DFT results

When a single interstitial La atom in a-Ta$_{50}$C$_{25}$N$_{25}$ (relaxed from the largest voids, mean over sites) is calculated with DFT-r2SCAN (remark: a learned potential made the glass), the Bader charge of La (at the easiest hop's saddle) is 1.34 e, the Bader volume of La (at the easiest hop's saddle) is 18.7 Å³, the magnetic moment of La (at the easiest hop's saddle) is 0 μB and the distance from La to its nearest atom (at the easiest hop's saddle) is 2.34 Å.
When La migration by the vacancy mechanism in TiB2 (P6/mmm) (on Ti's site, paired with a vacancy of Ti) is calculated with DFT-r2SCAN, the Bader charge of La (in the lowest state) is 1.21 e, the magnetic moment of La (in the lowest state) is 0 μB, the relaxation volume (in the lowest state) is 15.7 Å³, the shortest La-B distance (in the lowest state) is 2.46 Å and the shortest La-Ti distance (in the lowest state) is 2.97 Å.
We ran DFT-r2SCAN on a La dopant on a Mo site in molybdenum disilicide (I4/mmm, no. 139) and found that its Bader charge of La is 0.87 e, its magnetic moment of La is 0 μB, its relaxation volume is 23.0 Å³, its shortest La-Si distance is 2.75 Å and its shortest La-Mo distance is 3.16 Å.
When an extra La atom in amorphous In2O3 (charge +3, mean over cells) is calculated with DFT-r2SCAN (remark: a learned potential made the glass), the Bader charge of La (at the transition state of migration) is 2.13 e, the net spin moment (at the transition state of migration) is 0.0 μB, the distance from La to its nearest atom (at the transition state of migration) is 2.25 Å and the strain energy of the glass (at the transition state of migration) is 7.68 eV.
We ran DFT-r2SCAN on a La dopant on a Si site in titanium disilicide (Cmcm, no. 63) (the lowest of the inequivalent sites) and found that its Bader charge of La is 0.56 e, its magnetic moment of La is 0 μB, its relaxation volume is 25.1 Å³, its shortest La-Ti distance is 2.77 Å and its shortest La-Si distance is 2.80 Å.
When the complex formed by a Ge dopant on a La site and a Ge dopant on a La site in hexagonal lanthana (charge -2, on the O site with 4 La at 2.37 to 2.45 Å) is calculated with DFT-r2SCAN, the Bader charge of La (one atom 6.5 Å from the defect's centre) is 2.08 e.